Simulation summary

DFT-r2SCAN run on ScAgH (P4/nmm, #129) finished: phonon-limited resistivity at 300 K = 14.2 μΩ cm
r²SCAN+rVV10 run on Ba2ZrTiS6 (I4/m, #87) finished: calculated band gap = 0.70 eV
DFT-r2SCAN run on vanadium dioxyfluoride (Cc, #9) finished: volume = 12.3 Å³/atom
DFT-r2SCAN run on alpha-lead dioxide (Pbcn, #60) finished: density = 9.66 g/cm³, energy above competing phases = -44 meV/atom, cohesive energy = 3.80 eV/atom, states at Fermi level = 0.02 per eV per atom; vs experimental value: density = 9.867 g/cm³ (scrutinyite, X-ray density); PbO2 (P42/mnm): cohesive energy = 970.7 kJ/mol (298.15 K, atomisation enthalpy at 298 K)
r²SCAN+rVV10 run on KNaAs2H4 (C2, #5) finished: energy of formation = -0.25 eV/atom
Boltzmann equation in r²SCAN, with Tl's mass set to 85.5 run on Tl3TmU3O12 (R-3m, #166), temperature: 300, mass of: Tl, mass: 85.5 finished: mean lattice thermal conductivity at 300 K by the Boltzmann equation in r2SCAN, with one element's mass changed = 3.24 W/(m K), lattice thermal conductivity in its best direction at 300 K by the Boltzmann equation in r2SCAN, with one element's mass changed = 3.42 W/(m K), lattice thermal conductivity in its worst direction at 300 K by the Boltzmann equation in r2SCAN, with one element's mass changed = 3.15 W/(m K), ratio of the best direction's lattice thermal conductivity to the worst's at 300 K by the Boltzmann equation in r2SCAN, with one element's mass changed = 1.08, mean lattice thermal conductivity with one isotope of each element at 300 K by the Boltzmann equation in r2SCAN, with one element's mass changed = 3.24 W/(m K), mean width of the phonons, as a share of their frequency, at 300 K by the Boltzmann equation in r2SCAN, with one element's mass changed = 2.6 %
r²SCAN+rVV10 run on Y2C2Se (C2/m) finished: width of the clear window above the lowest plasmon = 0.00 eV, width of the hyperbolic range of photon energy = 1.59 eV, chroma C* = 12, lightness L* = 68, redness a* = -2, yellowness b* = 11
r²SCAN+rVV10 with independent particles and HSE06's gap, at long wavelengths run on Sc2MoO6 (P-31m, #162) finished: long-wave birefringence by independent particles = 0.070, long-wave refractive index by independent particles = 2.48
r²SCAN+rVV10 run on defect chalcopyrite CdIn2Se4 (I-4) finished: energy of formation = -0.71 eV/atom
phonons alone in PBEsol, at 300 K run on Hf2BiP (P63/mmc, #194) finished: mean free path of electrons at 300 K = 17.3 nm
r²SCAN+rVV10 run on HgIn2Se2 (P-6m2, #187) finished: volume = 30.7 Å³/atom
DFT-r2SCAN run on lithium carbide (Immm, #71) finished: density = 1.35 g/cm³, energy above competing phases = 11 meV/atom, cohesive energy = 4.67 eV/atom; vs experimental value: density = 1.3 g/cm³ (orthorhombic)
r²SCAN+rVV10 run on silver(II) oxide (C2/m, #12) finished: calculated band gap = 0.00 eV; vs experimental value: AgO (monoclinic, P21/c): band gap = 0.7 eV
DFT-r2SCAN run on BaBiPoTe2 (P4/nmm, #129) finished: share of sunlight that a flat surface absorbs = 35 %, plasmonic quality −ε1/ε2 at 633 nm = 0.97, reflectance at 633 nm = 67 %, transmittance of daylight through a film 10 nm thick = 69 %
r²SCAN, of the electrons alone, at long wavelengths run on NaSbTe2 (R-3m) finished: refractive index = 3.744, birefringence = 1.380
r²SCAN+rVV10 run on NdNiSb (P63/mmc, #194) finished: volume = 22.4 Å³/atom